Simulation summary

DFT-PBEsol predicts that a film, in (100) orientation, of CaAuZn3 (around 8 angstroms thick, outermost gold swapped out for copper) has an electronic density of states near the Fermi level (within about 0.2 eV) of 0.522 states/eV per atom.